PBEsol predicts that the Si adatom on Si-terminated FeB-type HfSi(110) (top atoms shifted to the lowest form found in the cut's own cell) (remark: not checked against measurements) has an effective formation energy (stoichiometric bulk reference, 300 °C) of 0.23 eV.

RPBE predicts that Ni_Si–V_Si defect complex in nickel disilicide (NiSi2) (No. 225) (remark: the same calculation in r2SCAN missed its lab check on diffusion in compounds; which defect holds an off-stoichiometry is unsure) has an E_f,eff (300 °C, stoichiometric composition) of 1.68 eV.

PBEsol predicts that atomic Al(ads) on the Al/Rh-terminated (211) plane of CsCl-type RhAl (bulk-truncated surface) (remark: not checked against measurements; this ideal face wouldn't be stable in equilibrium) has an effective formation energy (stoichiometric bulk reference, 300 °C) of 0.09 eV.

PBEsol predicts that the Au adatom on Au-terminated fluorite AuAl2(100) (without reconstruction, thermodynamically most stable termination) (remark: not checked against measurements; its lowest form is Al vacancy plus Al adatom plus Au adatom; this ideal face wouldn't be stable in equilibrium) has an effective formation energy (stoichiometric bulk reference, 300 °C) of -0.10 eV.